Formula, Case, Method, Remark, Result
"p(2×2)-reconstructed Si(100) slab (initially adsorbate-free, tilted dimers) with F added at a surface density of 6.8 nm⁻²", "recoil ejection of SiF from the surface, SiF group with 3 Si–Si bonds to the solid and its Si at 1.51 Å below the outermost atom, launched as a whole with 8.498 eV along the outward normal, 1.18 nm² surface cell, T = 0 K, single trajectory", r²SCAN molecular dynamics, -, PE gain (t = 9 fs) 0.98 eV; PE gain (t = 18.84 fs) 2.92 eV; PE gain (t = 30.67 fs) 4.58 eV; PE gain (t = 45.37 fs) 5.27 eV; PE gain (t = 61.06 fs) 5.58 eV; PE gain (t = 80.8 fs) 6.02 eV
clean (100)-oriented tungsten surface, "one impact of a neutral 15 eV He atom, incident along the normal, on a line that passes 0.35 Å from W 1.5 Å below the top and 1.87 Å from W 3.1 Å below the top, slab at 0 K, depths below the host's highest atom, negative above it", r²SCAN molecular dynamics, "one trajectory, not a mean", PE gain (t = 0.5 fs) 0.11 eV; PE gain (t = 2.9 fs) 0.36 eV; PE gain (t = 5.4 fs) 0.98 eV; PE gain (t = 7.9 fs) 2.22 eV; PE gain (t = 10.6 fs) 3.89 eV; PE gain (t = 14.2 fs) 13.19 eV
bare Pt(111), "one impact of a neutral 4 eV Xe atom, incident at 45° from the normal, on a line that passes 0.94 Å from Pt at the top and 1.90 Å from Pt at the top, slab at 0 K, depths below the host's highest atom, negative above it", r²SCAN molecular dynamics, "the total energy wasn't well conserved; one trajectory, not a mean", PE gain (t = 461.1 fs) 0.64 eV